Calculated properties

Ca₃Mn₂O₅ [Immm] by r2SCAN-L (remark: doubtful: it includes the strain energy of another functional's geometry) → heat of formation -2.59 eV/atom
BaInPtZn [R3m] by HSE06 (remark: doubtful: it includes the strain energy of another functional's geometry) → heat of formation -0.63 eV/atom
Sc2Se3 [P21/m] by LDA (remark: doubtful: it includes the strain energy of another functional's geometry) → heat of formation -1.69 eV/atom
ZnSiN2 [R3m] by PBEsol+D3 (remark: doubtful: it includes the strain energy of another functional's geometry) → heat of formation -0.65 eV/atom
Co₂La₂SiSn [P4mm] by PBEsol (remark: doubtful: it relaxed to a cell whose proportions differ from the given one's by over 8%) → heat of formation -0.56 eV/atom
Ti2PdNiZn2In2 [P-4m2] by MS-PBEl → heat of formation -0.32 eV/atom
Al₃P₄Sb [P3m1] by r2SCAN → heat of formation -0.38 eV/atom
CdLu3N [Pm-3m] by r2SCAN → heat of formation -1.01 eV/atom
BiI₃Zn₃ [Pm] by r2SCAN → heat of formation -0.49 eV/atom
AgAlCu₂ [I4̄m2] by PET-OMat-S (machine-learned potential) → heat of formation -0.09 eV/atom
RbKAuBi [P21/m] by PBEsol → heat of formation -0.39 eV/atom
AgAl₃Ti₄ [Pmmm] by r2SCAN → heat of formation -0.31 eV/atom
Ba2SrIn2AsP3 [Cm] by HSE06 → heat of formation -0.93 eV/atom
BaSrZn2SiGe [P3m1] by vdW-DF2 → heat of formation -0.52 eV/atom
Au₂NiSr [R3m] by PBEsol → heat of formation -0.32 eV/atom
Hf₃S₃Se₂Te [P1] by r2SCAN+D3(BJ) → heat of formation -1.62 eV/atom
LiSbSe₂ [R3̄m] by PBEsol → heat of formation -0.64 eV/atom
Cd₄HgS₅ [I4̄] by r2SCAN → heat of formation -0.70 eV/atom
YSc2Cu3O6 [C2/m] by revTPSS (remark: doubtful: it includes the strain energy of another functional's geometry) → heat of formation -2.30 eV/atom
Ga₂Ir₃Zn [P4/mmm] by PBEsol → heat of formation -0.37 eV/atom
rock-salt hafnium carbide by LDA → heat of formation -1.08 eV/atom [observed: formation enthalpy -1.192 eV/atom (298 K)]
AlNaSe₃SnTe [P1] by PBEsol → heat of formation -0.62 eV/atom
AuCd-type NbPt by HSE06 → heat of formation -0.75 eV/atom
Ba₃Cl₂N₄Sr [P1] by PBEsol → heat of formation -1.33 eV/atom
I₆Li₂Te [P3̄1m] by optB88-vdW → heat of formation -1.10 eV/atom
TaMo3 [P4/mmm] by r2SCAN → heat of formation -0.13 eV/atom
InMg₂Y₃ [P3̄m1] by HSE06 → heat of formation -0.35 eV/atom
Zr2LiS4 [P2/m] by r2SCAN → heat of formation -1.81 eV/atom
MoPt₈W [P4/m] by HSE06 → heat of formation -0.32 eV/atom
BaCF [C2/m] by PBEsol → heat of formation -1.90 eV/atom
AgV [P4/nmm] by PBEsol → heat of formation 0.21 eV/atom
S₅SeSn₂Ti [Cm] by vdW-DF-cx (remark: doubtful: it includes the strain energy of another functional's geometry) → heat of formation -0.81 eV/atom